Calculated properties

Within PET-MAD-S 1.6 (machine-learned potential), cubic W6SiAs (space group #200) is found to have an E_form of 0.13 eV per atom.
Zn4SnS5 (space group I4/mmm) was studied in LDA, where its E_form equals -0.69 eV per atom.
Within PET-OMat-S (machine-learned potential), rhombohedral BaScSe2 (space group #166) is found to have an E_form of -1.73 eV per atom.
orthorhombic ZrV3C4 (space group #47) was studied in HSE, where its E_form equals -0.53 eV per atom.
tetragonal Zr4Hf4SiGe3 (space group #107) was studied in GGA-PBEsol, where its E_form equals -0.69 eV per atom.
monoclinic Cs2KAc3Te6 (space group #12) was studied in r²SCAN+D3(BJ), where its E_form equals -1.78 eV per atom.
Within mBEEF, tetragonal FeIr2Rh (space group #119) is found to have an E_form of -0.12 eV per atom.
SrLa2Au (space group P4mm) was studied in GGA-PBEsol, where its E_form equals -0.33 eV per atom.
Within LDA, cubic SrAl2Y (space group #225) is found to have an E_form of -0.22 eV per atom.
orthorhombic SrLaAuSTe2 (space group #63) was studied in r²SCAN, where its E_form equals -1.58 eV per atom.
Within RPA@r²SCAN, monoclinic Zn2C3 (space group #12) is found to have an E_form of 0.55 eV per atom.
monoclinic Na2Li2HfO4 (space group #12) was studied in r²SCAN, where its E_form equals -2.53 eV per atom.
Within rVV10, monoclinic HfPt2S6 (space group #12) is found to have an E_form of -0.83 eV per atom.
Sn2CSi (space group P-6m2) was studied in SevenNet-l3i5 (machine-learned potential), where its E_form equals 0.65 eV per atom.
triclinic CsSiS3 (space group #2) was studied in r²SCAN-L, where its E_form equals -0.98 eV per atom.
Within PBEsol+SOC, rhombohedral Hf5GeN8 (space group #166) (remark: doubtful: it includes the strain energy of another functional's geometry) is found to have an E_form of -1.39 eV per atom.